TASK run on rhombohedral ZnSiO₃ (R3c) finished: harmonic average of the effective mass of holes over crystal directions = 1.929 m₀
TPSS run on tetragonal Ba₄BiTe₂I (I4/mmm) finished: harmonic average of the effective mass of holes over crystal directions = 0.349 m₀
r2SCAN run on tetragonal Y₃Si₂N₃O₄ (I4̄m2) finished: harmonic average of the effective mass of holes over crystal directions = 1.000 m₀
mTASK run on Ga2Al3N5 (R3m) finished: harmonic average of the effective mass of holes over crystal directions = 0.550 m₀
r2SCAN run on tetragonal potassium magnesium tin sulfide (K₂MgSnS₄) (I4̄2m) finished: harmonic average of the effective mass of holes over crystal directions = 1.056 m₀
r2SCAN run on cubic rubidium barium mercury arsenide (RbBaHgAs) (F4̄3m) finished: harmonic average of the effective mass of holes over crystal directions = 0.410 m₀
SCAN+rVV10 run on CuH4WNS4 (I-4) (remark: doubtful) finished: harmonic average of the effective mass of holes over crystal directions = 2.941 m₀
optPBE-vdW run on triclinic Si₂Sb₂Te₃Se₃ (P1) finished: harmonic average of the effective mass of holes over crystal directions = 0.715 m₀, maximum phonon frequency at Γ (simulation cell) = 492.4 cm^-1, formation energy referenced to the R3̄ phases of SiSbTe₃ and SiSbSe₃ = 4.029 meV/atom
rMS-RPBEl run on Sn2Cd3STe4 (R3m) (remark: doubtful: the gap is so narrow that the bands may be inverted) finished: harmonic average of the effective mass of holes over crystal directions = 0.460 m₀
BEEF-vdW run on tetragonal lithium gallium sulfide (LiGaS₂) (I4̄2d) finished: harmonic average of the effective mass of holes over crystal directions = 0.658 m₀, C11 = 65.24 GPa, C12 = 28.50 GPa, C13 = 37.36 GPa, C33 = 65.79 GPa
PBEsol run on tetragonal sodium silver chloride (NaAg₂Cl₃) (I4/mmm) finished: harmonic average of the effective mass of holes over crystal directions = 0.701 m₀, shear modulus (VRH average) = 11.38 GPa, modulus of elasticity (Hill average) = 31.48 GPa, C11 = 56.84 GPa, C12 = 41.52 GPa
LDA run on BeZnTe2 (I-42d) finished: harmonic average of the effective mass of holes over crystal directions = 0.253 m₀
PBEsol run on monoclinic Na₃TaSe₃S (Cm) finished: harmonic average of the effective mass of holes over crystal directions = 1.817 m₀, shear modulus (VRH average) = 4.18 GPa, modulus of elasticity (Hill average) = 11.73 GPa, maximum phonon frequency at Γ (simulation cell) = 411.4 cm^-1, formation energy referenced to the I4̄2m phases of Na₃TaS₄ and Na₃TaSe₄ = -0.491 meV/atom, Poisson's ratio (Hill) = 0.405
r2SCAN run on monoclinic In₄S₄TeSe (C2/m) finished: harmonic average of the effective mass of holes over crystal directions = 0.362 m₀
PBEsol run on B6PAs3Sb2 (P3m1) finished: harmonic average of the effective mass of holes over crystal directions = 0.321 m₀, shear modulus (VRH average) = 113.9 GPa, modulus of elasticity (Hill average) = 264.0 GPa, C11 = 294.7 GPa, C12 = 54.16 GPa
rVV10 run on trigonal Hf₂SnS₂Se₄ (P3m1) finished: harmonic average of the effective mass of holes over crystal directions = 0.278 m₀, shear modulus (VRH average) = 21.38 GPa, modulus of elasticity (Hill average) = 53.59 GPa, C11 = 114.0 GPa, C12 = 26.91 GPa